{"compound": "tetragonal Ni4Pd3Cu", "space_group": "P4mm, No. 99", "system": "(1 0 0) facet", "method": "r2SCAN", "specific surface energy [J/m²]": 1.93}
{"compound": "rhombohedral B6Sb", "space_group": "R-3m, No. 166", "system": "(02-21) facet", "method": "r2SCAN", "specific surface energy [J/m²]": 2.21}
{"compound": "tetragonal YCo", "space_group": "I41/amd, No. 141", "system": "(1 0 0) facet", "method": "r2SCAN", "specific surface energy [J/m²]": 1.38}
{"compound": "orthorhombic Ti2MoC3", "space_group": "Pnma, No. 62", "system": "(2 0 3) facet", "method": "r2SCAN", "specific surface energy [J/m²]": 1.56}
{"compound": "CoO2H", "space_group": "Pbcn", "system": "(021) surface, no spin", "method": "r2SCAN+rVV10", "specific surface energy [J/m²]": 2.00}
{"compound": "monoclinic LiInI4", "space_group": "P21/c, No. 14", "system": "(0 1 2) facet", "method": "r2SCAN+rVV10", "specific surface energy [J/m²]": 0.14}
{"compound": "VSCl", "space_group": "C2/m", "system": "(40-1) surface", "method": "r2SCAN+rVV10", "specific surface energy [J/m²]": 0.31}
{"compound": "tetragonal Al2S3", "space_group": "I-42d, No. 122", "system": "(1 1 0) facet", "method": "r2SCAN", "specific surface energy [J/m²]": 0.21}
{"compound": "TaMnFe3Ge", "space_group": "P63mc", "system": "(11-20) surface", "method": "r2SCAN+rVV10", "specific surface energy [J/m²]": 2.57}
{"compound": "rhombohedral CsZr3F13", "space_group": "R-3m, No. 166", "system": "(0001) facet", "method": "r2SCAN+rVV10", "specific surface energy [J/m²]": 0.21}
{"compound": "monoclinic Zr4V3CrAs4", "space_group": "Pm, No. 6", "system": "(1 0 -2) facet", "method": "r2SCAN", "specific surface energy [J/m²]": 1.90}
{"compound": "cubic Fe6CoPt", "space_group": "Pm-3, No. 200", "system": "(3 1 2) facet", "method": "r2SCAN", "specific surface energy [J/m²]": 2.30}
{"compound": "cubic MnFe3", "space_group": "Pm-3m, No. 221", "system": "(1 0 0) facet", "method": "r2SCAN", "specific surface energy [J/m²]": 2.38}
{"compound": "orthorhombic BaHgSnTe4", "space_group": "Fdd2, No. 43", "system": "(1 1 0) facet", "method": "r2SCAN+rVV10", "remark": "perhaps lowered by a distortion", "specific surface energy [J/m²]": 0.41}
{"compound": "V3Tc3MnRu", "space_group": "P4mm", "system": "(110) surface", "method": "r2SCAN+rVV10", "specific surface energy [J/m²]": 3.26}
{"compound": "hexagonal WAlCN", "space_group": "P63mc, No. 186", "system": "(10-11) facet", "method": "r2SCAN", "remark": "may be polar", "specific surface energy [J/m²]": 3.05}
{"compound": "monoclinic NbVS6", "space_group": "Pm, No. 6", "system": "(1 0 -1) facet", "method": "r2SCAN+rVV10", "remark": "may be polar", "specific surface energy [J/m²]": 0.34}
{"compound": "Ni3MnFe2O8", "space_group": "Imma", "system": "(110) surface", "method": "r2SCAN", "specific surface energy [J/m²]": 1.57}
{"compound": "orthorhombic Ba3TeS2", "space_group": "Pnma, No. 62", "system": "(2 1 0) facet", "method": "r2SCAN", "specific surface energy [J/m²]": 0.31}
{"compound": "hexagonal NaAu3Sn4", "space_group": "P63mc, No. 186", "system": "(10-10) facet", "method": "r2SCAN", "specific surface energy [J/m²]": 0.52}
{"compound": "tetragonal CuMg2AlTe4", "space_group": "I-4, No. 82", "system": "(1 0 3) facet", "method": "r2SCAN", "specific surface energy [J/m²]": 0.47}
{"compound": "Ni2FeSbO6", "space_group": "R3", "system": "(10-17) surface", "method": "r2SCAN", "specific surface energy [J/m²]": 1.33}
{"compound": "hexagonal LiZnP", "space_group": "P63/mmc, No. 194", "system": "(10-12) facet", "method": "r2SCAN", "remark": "perhaps lowered by a distortion", "specific surface energy [J/m²]": 0.50}
{"compound": "tetragonal ZrTi3Mn4Fe4", "space_group": "P-4m2, No. 115", "system": "(1 1 1) facet", "method": "r2SCAN", "specific surface energy [J/m²]": 2.37}